Simulation summary

[rev-vdW-DF2] hydroxylated monoclinic HfO2(-111) with terminal and bridging OH densities of 2.3 and 2.3 nm⁻² respectively, band of the bend of OH bonded to Hf (one mode per cell) at the reacting site before the step OH* + aniline → NHPh* + H2O, 1.3 nm² surface cell (remark: not checked against measurements): integrated IR absorption intensity per cell, polarised along the surface normal = 23 km/mol